{"formula": "polar orthorhombic (Pca21) Hf0.5Zr0.5O2 with Ti on 12.5% of the cation sites", "case": "ε = +2% (biaxial), (001) film, Hf14Zr14Ti4O64 SQS supercell, uniform P reversal along the tetragonal-mediated path", "xc": "r2SCAN+rVV10", "remark": "not checked against measurements; the tetragonal structure is distorted; the reversed state isn't stable", "barrier to reach the tetragonal phase [meV per formula unit]": 8.9}
{"formula": "polar orthorhombic (Pca21) HfO2 with Sr on 6.25% of the cation sites and compensating vacancies on 3.12% of the O sites", "case": "(001) film at +2% biaxial strain, one quasi-random Hf30Sr2O62 cell, uniform polarization reversal through the tetragonal structure", "xc": "r2SCAN+rVV10", "remark": "not checked against measurements; the tetragonal structure is distorted; the reversed state isn't stable", "barrier to reach the tetragonal phase [meV per formula unit]": 31.5}
{"formula": "vacancy-compensated Ga-doped Pca2₁ Hf0.5Zr0.5O2, Ga on 12.5% of cation sites and vacancies on 3.12% of O sites", "case": "ε = 0% (biaxial), (001) film, Hf14Zr14Ga4O62 SQS supercell, uniform P reversal along the tetragonal-mediated path", "xc": "r2SCAN+rVV10", "remark": "not checked against measurements; the tetragonal structure is distorted; the reversed state isn't stable", "barrier to reach the tetragonal phase [meV per formula unit]": 11.6}